First-principles data

[r²SCAN] Na2BaO2 [I-42d]: formation energy from the elements = -1.73 eV per atom
[r²SCAN] La4Sn2O [I4/mmm]: density = 6.39 g/cm³, decomposition energy (negative if stable) = 34 meV atom⁻¹, E_coh = 5.06 eV per atom, DOS at the Fermi level = 0.47 per eV per atom
[the RPA on a reaction (on r²SCAN's orbitals)] Mg3Rh2H12 [R3], reaction: emptying_H2: RPA mean reaction energy for full H2 release = 0.37 eV per molecule
[r²SCAN] Cr6Ga3CN2 [Cmcm]: atomic volume = 11.6 A^3/atom
[r²SCAN] Ti12CrAl3 [P-6m2]: atomic volume = 16.6 A^3/atom
[r²SCAN+rVV10] Fe2ScSbS5 [P21]: atomic volume = 20.3 A^3/atom
[r²SCAN] Ag2IrWO6 [R3]: net magnetization = 0.13 Bohr magnetons per atom
[r²SCAN] NbCr4C2N [R-3m]: compression modulus = 165 GPa
[r²SCAN] Al2RuO6 [Pnma]: density = 4.48 g/cm³, decomposition energy (negative if stable) = 136 meV atom⁻¹, E_coh = 5.50 eV per atom, DOS at the Fermi level = 0.14 per eV per atom
[r²SCAN+rVV10] Cu2Hg2SnO5 [R-3m]: formation energy from the elements = -0.76 eV per atom
[r²SCAN] TaAu2 [I4/mmm]: atomic volume = 17.4 A^3/atom
[r²SCAN+U] cobalt oxide hydroxide [R3m], NSP calculation: formation energy from the elements = -1.19 eV per atom